DFT results

## InGaZnO4 with an amorphous structure, Zn atom (bonded to 4 O at 1.85 to 2.11 Å), defect-free, quenched sample 4
LAK on r²SCAN geometries results
remark: such values missed their lab check; a learned potential made the glass
⁶⁷Zn quadrupolar coupling constant C_Q: -31.4 MHz